Calculated properties

An O atom (bonded to 1 In, 1 Ga and 1 Zn; 3.34 Å from the defect) at interstitial H (charge -1; as H on metal; nearest metals In at 1.8 Å, In at 2.1 Å, Zn at 2.9 Å, In at 3.4 Å and In at 3.5 Å) in low-density amorphous InGaZnO4 (5.53 g/cm³) was studied in HSE06 on r2SCAN geometries (remark: such values missed their lab check; a learned potential made the glass; usually not the lowest form at this charge), where its ¹⁷O quadrupole coupling C_Q (eQV_zz/h) equals 5.49 MHz.